Q: What does GGA-PBEsol give for neutral Va_Al (site 3 of 5) in GaAl5P6 (Cm) (cell size N_atoms = 36) (remark: doubtful: the moment doesn't fit the electron count, so bands are partly filled on this k-mesh)?
A: The total magnetic moment per cell is 1.518 μ_B and the largest on-site spin moment is 0.203 μ_B.

Task: estimate the GGA-PBE result for Br substituting for S (site 5 of 6) in Hf3ZrS6Se2 (Cm) (1 in 12) (remark: doubtful).
Answer: total magnetic moment per cell 0.000 μ_B and largest on-site spin moment 0.000 μ_B